Calculated properties

When ordered AlSb$_{0.75}$P$_{0.25}$ in P$\bar{4}$3m is calculated with PET-OMAD-S (machine-learned potential), the mean atomic volume is 27 A^3/atom.
When Mo3Au in Fm-3m is calculated with MACE-MPA-0 (machine-learned potential), the mean atomic volume is 16 A^3/atom.
When OsAl in Pm-3m is calculated with WC, the DOS near E$_F$ (about ±0.4 eV) is 0.669 states/eV per atom.
In experiments on CW (P-6m2), the resistivity is 19.2 μΩ cm (printed as conductivity) and the resistivity is 19 μΩ cm. We ran r2SCAN on hexagonal CW in P$\bar{6}$m2 and found that its ρ$_{ab}$ (phonon-limited, 300 K) is 12.93 uOhm cm, its ρ$_c$ (phonon-limited, 300 K) is 12.65 uOhm cm, its electron-phonon coupling constant λ is 0.159 and its mean free path l$_e$ of conduction electrons at room temperature is 25.12 nm.
We ran RPBE on NiCu3 in P-6m2 and found that its DOS near E$_F$ (about ±0.2 eV) is 0.555 states/eV per atom and its average electron speed at the Fermi level is 5.150 10⁵ m/s.
We ran r2SCAN on AsCl$_6$Li in R$\bar{3}$ (remark: doubtful) and found that its directionally averaged hole effective mass (harmonic mean) is 2.957 m_e.
When ordered Ga$_{0.5}$Al$_{0.5}$N in R3m (under biaxial strain of -1.6% in the (0001) plane) is calculated with r2SCAN, the effective mass of electrons is 0.25 m_e.
When Hf2CB in R-3m (on the lattice of Hf2CN) is calculated with PBE, the DOS near E$_F$ (about ±0.2 eV) is 0.389 states/eV per atom and the average electron speed at the Fermi level is 6.100 10⁵ m/s.
When CTaV in P3m1 is calculated with r2SCAN, the bulk modulus is 250 GPa.
When CdF2 (Fm-3m) is measured, the electron mass is 0.4 m_e. We ran GLLB-SC on cubic CdF$_2$ and found that its effective mass of electrons is 0.47 m_e.
As measured, unstrained BeS (F-43m) has a band gap of 5.5 eV. When B3 BeS (uniaxially strained by -0.5% along [110]) is calculated with HSE06@PBE, the calculated energy gap is 4.0 eV.
Experimentally, unstrained AsB (zincblende, F-43m) has a band gap of 1.82 eV. When c-AsB (uniaxially strained by +0.8% along [001]) is calculated with GW (G0W0 from PBE), the calculated energy gap is 1.7 eV.